compound  system  method  remark  result
hfacH* → hfac* + H* on Rh(100)  Hhfac: hexafluoroacetylacetone (enol), hfac: hexafluoroacetylacetonate  RPBE//rev-vdW-DF2  not checked against measurements  surface reaction energy ΔE, each adsorbate in its own cell -0.02 eV
fluorinated monoclinic HfO2(-111) surface at a F coverage of 18.3 nm⁻²  ligand transfer F* + AlCl2(CH3) → Cl* + AlFCl(CH3), which hands Cl to a top Hf atom (originally bonded to 5 F and 3 O), 1.31 nm² supercell  HSE06-D3(BJ)//r2SCAN+rVV10  not checked against measurements; other bonds change too; the starting site has a lower form; the surface is metastable, as it has a lower form  reaction energy at infinite separation of both reactants and products 0.38 eV; reaction energy with products still adsorbed, relative to the separated reactants -0.03 eV; product desorption energy 0.41 eV